Computed values

| Formula | Symmetry | Case | Functional | Result |
|---|---|---|---|---|
| SiGe | Pmm2 | - | LDA | lowest optical phonon at the zone centre (negative if imaginary) 71.62 cm⁻¹ |
| Hf<sub>4</sub>ZrC<sub>4</sub>N | R3m, No. 160 | - | MACE-MPA-0 (machine-learned potential) | lowest optical phonon at the zone centre (negative if imaginary) 78.36 cm⁻¹ |
| H<sub>2</sub>CdGeO<sub>4</sub> | Pm, No. 6 | - | PBEsol | lowest optical phonon at the zone centre (negative if imaginary) 112.5 cm⁻¹; mean electronic relative permittivity 4.315 |
| CuPt-type InGaAs<sub>2</sub> | - | -0.5% (0001) biaxial strain | PET-OMAD-S (machine-learned potential) | lowest optical phonon at the zone centre (negative if imaginary) 41.57 cm⁻¹ |
| wurtzite AlSb | P6<sub>3</sub>mc, No. 186 | -1.2% (11-20) biaxial strain | PBE | lowest optical phonon at the zone centre (negative if imaginary) 44.28 cm⁻¹ |
| 3R-MoSSe | R3m | -3% biaxial strain in the (0001) plane, other dimensions held | MACE-MPA-0+D3(BJ) (machine-learned potential) | lowest optical phonon at the zone centre (negative if imaginary) 206.4 cm⁻¹ |
| MoWO5 | I4mm | - | PET-OMat-S (machine-learned potential) | lowest optical phonon at the zone centre (negative if imaginary) -56.93 cm⁻¹ |
| HgZnSe<sub>2</sub> | P3m1, No. 156 | - | optB88-vdW | lowest optical phonon at the zone centre (negative if imaginary) 24.06 cm⁻¹ |
| NaLaVO4 | I4mm | - | PET-OMat-S (machine-learned potential) | lowest optical phonon at the zone centre (negative if imaginary) 79.97 cm⁻¹ |
| Fe3Co5 | Amm2 | - | SevenNet-l3i5 (machine-learned potential) | lowest optical phonon at the zone centre (negative if imaginary) 91.08 cm⁻¹ |
| Sr<sub>2</sub>PbTiO<sub>6</sub> | P4/mmm, No. 123 | - | SevenNet-0 (machine-learned potential) | lowest optical phonon at the zone centre (negative if imaginary) -250.5 cm⁻¹ |
| CdHgSSe | P3m1 | - | MACE-MPA-0 (machine-learned potential) | lowest optical phonon at the zone centre (negative if imaginary) 30.72 cm⁻¹ |